At the RPBE//rev-vdW-DF2 level, dissociation of adsorbed SiBrCl3 into SiBrCl2* and Cl* on Si-terminated TaSi2(10-12) (remark: not checked against measurements) shows a ΔrE for separately adsorbed species of -0.58 eV.